## tetragonal O6 Sn1 Sr2 Ti1 (space group P4/mmm, No. 123)
DFT (PBEsol) results
calculated band gap: 1.9 eV